PBEsol gives Au substituting for Bi in MgBi2O6 (P42/mnm) (1 in 8) a calculated energy gap between occupied and unoccupied states of 0.000 eV.
DD-RSH-CAM predicts that Si-site Pt (Pt_Si) in wurtz-stannite Cu2CdSiS4 (1 in 4) has a calculated largest spacing between adjacent energy levels near the Fermi level of 1.153 eV and a calculated energy gap between occupied and unoccupied states of 0.992 eV. In the lab, undoped Cu2CdSiS4 (orthorhombic, Pmn21) shows a band gap of 2.45 eV.
vdW-DF-cx predicts that In-site Re (Re_In) (site 1 of 2) in ε-indium monoselenide (6.25% Re) (remark: doubtful) has a cell spin magnetic moment of 0.001 Bohr magnetons and a maximum site-projected spin moment of 0.001 Bohr magnetons.
HSE06+D3(BJ) gives S-site As (As_S) (site 4 of 4) in orthorhombic W2VReS8 (Pmm2) (1 in 16) a calculated largest spacing between adjacent energy levels near the Fermi level of 0.702 eV and a calculated energy gap between occupied and unoccupied states of 0.000 eV.